Simulation summary

## Sr2NiUO6 (P2_1/c), (001) facet, top layer a half layer of Sr2O2, then 2 O, from the bulk band edges
r²SCAN+U results
valence band maximum below the vacuum level: 3.77 eV